Q: What does r2SCAN+SOC give for the (100) surface plane of CrB-type MoB (slab thickness = 9.4 Å)?
A: The mean density of states in a window of roughly ±0.2 eV centred on E_F is 0.510 states/eV per atom.

Q: What does HISS give for a neutral Ir vacancy in Sc2IrPt [Cmmm] (32-atom cell)?
A: The mean density of states in a window of roughly ±0.4 eV centred on E_F is 0.341 states/eV per atom.

Q: What does SOGGA give for arsenic at a substitutional site (AsCo) in hcp Co [P63/mmc] (1/36 substitution) (remark: doubtful)?
A: The M_tot per cell is 54.9 μ_B.

Task: estimate the r2SCAN meta-GGA result for KNaBeGeCl6 [R3].
Answer: bulk modulus 15 GPa